First-principles data

[HSE06-D3//r2SCAN+rVV10] adsorption structure of H2O2 on bare, non-hydroxylated α-Al2O3(0001), intact molecule, surface coverage 0.73 nm^-2: electronic adsorption energy ΔE_ads, exothermic negative = -1.51 eV
[optB88-vdW//rev-vdW-DF2] NO(ads) on NiSi(111) with Ni/Si termination (remark: the same calculation in rev-vdW-DF2 missed its lab check): adsorbate binding energy (negative = attractive) = -2.85 eV, formation energy E_f with respect to gaseous NH3, H2O and H2 = 1.25 eV
[r2SCAN+rVV10] Zr(NEtMe)4 adsorbed on TiN(111), with a full layer of O in the places of the next N, and H on one O in three, intact molecule, surface coverage 0.62 nm^-2 (remark: not checked against measurements; an idealized termination; at best metastable, as a reacted form is lower in r2SCAN+rVV10): electronic adsorption energy ΔE_ads, exothermic negative = -1.15 eV
[r2SCAN+rVV10] GaCl3 adsorbed on bare anatase TiO2(101), coverage 0.86 per nm², intact (remark: not checked against measurements; counts from the monomer, though the vapour can be largely dimers): electronic adsorption energy ΔE_ads, exothermic negative = -2.23 eV
[RPBE] C2H6 adsorbed on Ir(111)-(2×2)-O with 0.25 ML O in fcc hollows, intact molecule, surface coverage 0.98 nm^-2 (remark: not checked against measurements): electronic adsorption energy ΔE_ads, exothermic negative = -0.02 eV
[ωB97M-V//r2SCAN+rVV10] H2S on Si(100)-(2×1) with each dimer atom capped by a single Cl, intact molecule, surface coverage 0.85 nm^-2 (remark: not checked against measurements): electronic adsorption energy ΔE_ads, exothermic negative = -0.17 eV
[rev-vdW-DF2] CH3OH on the (111) surface of rhodium precovered with 6.0 CO species per nm², lateral cell area: 1.01 nm² (remark: this method missed its lab check on clean surfaces): adsorbate binding energy (negative = attractive) = -1.09 eV, adsorption energy penalty vs. the clean surface (positive = weaker binding) = -0.43 eV
[rev-vdW-DF2//r2SCAN+rVV10] atomic F adsorbed on hydroxylated bixbyite In2O3(111), with 3.4 bridging OH per nm², at an adsorbate coverage of 0.56 per square nanometre (remark: not checked against measurements; the gap nearly closes, so it's sensitive to the cell and method): electronic adsorption energy ΔE_ads, exothermic negative = -2.61 eV, E_ads (vs. ½ F2) = -1.43 eV
[HSE06-D3//r2SCAN+rVV10] AsH3/hydroxylated m-HfO2(-111), OH density 2.3 nm⁻² terminal and 2.3 nm⁻² bridging, intact molecule, surface coverage 0.76 nm^-2 (remark: not checked against measurements): electronic adsorption energy ΔE_ads, exothermic negative = -0.81 eV
[vdW-DF2] MoO2Cl2 adsorbed on bare Al(111), coverage 0.91 per nm², intact (remark: the same calculation in r2SCAN+rVV10 missed its lab check; the slab relaxes otherwise than in r2SCAN+rVV10; partly dissociated, with a bond stretched by over 18%; at best metastable, as a reacted form is lower in r2SCAN+rVV10): electronic adsorption energy ΔE_ads, exothermic negative = -2.96 eV
[r2SCAN+rVV10] Mo(NMe2)4 adsorbed on amorphous SiO2 with 2.1 OSiMe3 and 2.1 OH per nm², intact molecule, surface coverage 0.69 nm^-2 (remark: not checked against measurements; one small patch, and a learned potential made the glass; the surface is metastable, as it has a lower form): electronic adsorption energy ΔE_ads, exothermic negative = -0.73 eV
[rev-vdW-DF2] CH3C(CH2)CH3 adsorbed on W(110) (remark: this method missed its lab check): adsorbate binding energy (negative = attractive) = -1.70 eV, formation energy with CH4(g) and H2(g) as reference states = 1.59 eV
[RPBE//rev-vdW-DF2] Al(C2H5)3 on Al/Ni-terminated NiAl(110) with 12.8 preadsorbed Al atoms/nm², lateral cell area: 0.94 nm² (remark: the same calculation in rev-vdW-DF2 missed its lab check on clean surfaces; an adsorbed state may be short-lived): adsorbate binding energy (negative = attractive) = -0.27 eV, adsorption energy penalty vs. the clean surface (positive = weaker binding) = -0.43 eV
[RPBE-D3//r2SCAN+rVV10] HfCp2Me2 adsorbed on bare Cu2O(111), intact molecule, surface coverage 0.81 nm^-2 (remark: not checked against measurements; the surface is metastable, as it has a lower form; at best metastable, as a reacted form is lower in r2SCAN+rVV10): electronic adsorption energy ΔE_ads, exothermic negative = -1.93 eV
[vdW-DF2] Ti(OiPr)4 adsorbed on Ru(0001), with a full layer of H in fcc hollows, intact molecule, surface coverage 0.63 nm^-2 (remark: not checked against measurements): electronic adsorption energy ΔE_ads, exothermic negative = -0.95 eV
[RPBE-D3//r2SCAN+rVV10] Sn(NMe2)4 adsorbed on bare MgO(100), intact molecule, surface coverage 0.71 nm^-2 (remark: not checked against measurements): electronic adsorption energy ΔE_ads, exothermic negative = -2.12 eV
[r2SCAN+rVV10] SiMe2(NMe2)2 adsorbed on β-Si3N4(0001) with 6.0 OH and 6.0 NH per nm², intact molecule, surface coverage 0.67 nm^-2 (remark: not checked against measurements; the surface is metastable, as it has a lower form): electronic adsorption energy ΔE_ads, exothermic negative = -0.99 eV
[rev-vdW-DF2] VCl4 adsorbed on bare Cu(111), coverage 1.14 per nm², intact (remark: the same calculation in r2SCAN+rVV10 missed its lab check): electronic adsorption energy ΔE_ads, exothermic negative = -1.63 eV
[RPBE-D3//r2SCAN+rVV10] atomic F adsorbate on a free-standing single layer of WS2, at an adsorbate coverage of 0.72 per square nanometre (remark: not checked against measurements): electronic adsorption energy ΔE_ads, exothermic negative = -1.38 eV, E_ads (vs. ½ F2) = -0.40 eV
[r2SCAN+rVV10] Hf(MeCp)2Me(OMe) adsorbed on Mo(110), with half a layer of O in threefold hollows (2×1), intact molecule, surface coverage 0.55 nm^-2 (remark: not checked against measurements; at best metastable, as a reacted form is lower in r2SCAN+rVV10): electronic adsorption energy ΔE_ads, exothermic negative = -1.67 eV
[HSE06-D3//r2SCAN+rVV10] MeOH adsorbed on bare Si0.5Ge0.5(100), with buckled dimers (p(2×2)), intact molecule, surface coverage 0.82 nm^-2 (remark: the same calculation in r2SCAN+rVV10 missed its lab check; one random arrangement of the alloy): electronic adsorption energy ΔE_ads, exothermic negative = -1.12 eV
[r2SCAN+rVV10] Zr(NEtMe)4 adsorbed on a free monolayer of MoS2, intact molecule, surface coverage 0.72 nm^-2 (remark: not checked against measurements): electronic adsorption energy ΔE_ads, exothermic negative = -0.90 eV
[ωB97M-V//r2SCAN+rVV10] InMe3 adsorbed on fluorinated bixbyite Y2O3(111), with 3.1 bridging F per nm², coverage 0.52 per nm², intact (remark: not checked against measurements): electronic adsorption energy ΔE_ads, exothermic negative = -1.78 eV
[RPBE//rev-vdW-DF2] SiF3CH3 on (110)-oriented tetragonal MoSi2 with a mixed Mo/Si terminating layer (remark: the same calculation in rev-vdW-DF2 missed its lab check): adsorbate binding energy (negative = attractive) = 0.16 eV, formation energy relative to CH4(g), SiH4(g), HF(g) and H2(g) = -3.22 eV
[optB88-vdW//rev-vdW-DF2] atomic Cl adsorbed on Al/Sc-terminated Al3Sc(111) precovered with 8.6 Cl per nm², lateral cell area: 1.16 nm² (remark: the same calculation in rev-vdW-DF2 missed its lab check on clean surfaces): adsorbate binding energy (negative = attractive) = -3.52 eV, adsorption energy penalty vs. the clean surface (positive = weaker binding) = 0.50 eV
[r2SCAN+rVV10//rev-vdW-DF2] HCl adsorbed on the SiCl-precovered Si-terminated CoSi2(111) surface (5.4 SiCl/nm²), lateral cell area: 1.12 nm² (remark: the same calculation in rev-vdW-DF2 missed its lab check on clean surfaces): adsorbate binding energy (negative = attractive) = -0.33 eV, adsorption energy penalty vs. the clean surface (positive = weaker binding) = -0.12 eV
[rev-vdW-DF2] Al(CH3)2F adsorbed on Al/Rh-terminated RhAl(110) (remark: this method missed its lab check): adsorbate binding energy (negative = attractive) = -1.71 eV, E_form using solid Al and CH4, HF and H2 gases as references = -1.81 eV
[RPBE-D3//r2SCAN+rVV10] H2O adsorbed on GaN(10-10), with one NH2 on each top Ga and one H on each top N, coverage 1.01 per nm², intact (remark: not checked against measurements): electronic adsorption energy ΔE_ads, exothermic negative = -0.49 eV
[HSE06-D3//r2SCAN+rVV10] H2S on freestanding 1L-MoSe2, intact molecule, surface coverage 0.66 nm^-2 (remark: not checked against measurements): electronic adsorption energy ΔE_ads, exothermic negative = -0.26 eV
[optB88-vdW//rev-vdW-DF2] SiI4 adsorbed on Si-terminated C49-TiSi2(021) (axes a < c < b) (remark: the same calculation in rev-vdW-DF2 missed its lab check; some starts fell apart, so it may be short-lived): adsorbate binding energy (negative = attractive) = -0.77 eV, formation energy E_f with respect to gaseous HI, SiH4 and H2 = -3.50 eV
[r2SCAN+rVV10//rev-vdW-DF2] atomic F adsorbed on Al-terminated RuAl(100) precovered with 11.2 F per nm², lateral cell area: 1.07 nm² (remark: the same calculation in rev-vdW-DF2 missed its lab check on clean surfaces; the surface itself rearranges; the layer rearranges into a higher form than its reference, and a lower one may exist): adsorbate binding energy (negative = attractive) = -4.94 eV, adsorption energy penalty vs. the clean surface (positive = weaker binding) = 0.78 eV
[r2SCAN+rVV10//rev-vdW-DF2] SiF4 adsorbed on Si-terminated Mo3Si(110) (remark: the same calculation in rev-vdW-DF2 missed its lab check): adsorbate binding energy (negative = attractive) = -0.28 eV, formation energy E_f with respect to gaseous HF, SiH4 and H2 = -5.81 eV